DFT results

Crystal, Symmetry, Theory, Lowest q = 0 optical phonon frequency ν_opt (minus sign if imaginary) [cm⁻¹]
Mg4Te3Se, No. 215, DFT (PBE), 57.61
ω-Ti, -, GFN1-xTB (tight binding), -48.76